Calculated properties

Calculations on Sn substituting for In (site 8 of 8) in In8PAs3Sb4 (Pmm2) (1 in 16) with DFT (r2SCAN) yield a cell length a of 4.486 Å, a b-axis length of 4.478 Å, a c-axis lattice parameter of 25.22 Å, a doped-site bond distance d_avg, averaged over the 4 nearest neighbours of 2.853 Å and a relative change in volume per atom of 0.902 %.

With DFT (r2SCAN), we obtain for the (100) surface of Ga5P4Sb (I-4) (13.2 Å thick) an E_vac − E_CBM of 3.57 eV.